We ran SevenNet-l3i5 (machine-learned potential) on HfFeMnSi2 (I-4m2, no. 119) and found that its frequency of the lowest Γ-point optical mode (negative values denote imaginary frequencies) is 125.4 cm-1. When NiRhY3 (P2_1/m, no. 11) is calculated with PET-OMat-S (machine-learned potential), the bulk elastic modulus is 69 GPa. We ran LDA on a (100)-oriented film of Ru2YbSi2 (about 8 Å thick, with Au for the outermost Ru) and found that its DOS near E_F (about ±0.2 eV) is 0.543 states/eV per atom. When Ta substituting for Sc in ScAlGe (P4/nmm) (1 in 8) is calculated with PET-OMAD-S (machine-learned potential), the substitution energy is 1.06 eV. When CoV2 (I4/mcm, no. 140) is calculated with SOGGA11, the volume is 13.3 A^3/atom. We ran MACE-MPA-0 (machine-learned potential) on Al2AgNi3Ti6 (I4mm, no. 107) and found that its v_t (polycrystal) is 2.681 km/s and its Debye temperature (elastic) is 364.1 K. When ZnSc2Mg(1 1 0) surface (P4mm, no. 99) (4.4 Å film) is calculated with HSEsol (remark: doubtful: it includes the strain energy of another functional's geometry), the E_surf is 1.12 J/m^2. We ran r²SCAN on Pd3Rh3Sc5Y (Imm2, no. 44) and found that its calculated energy band gap is 0.00 eV.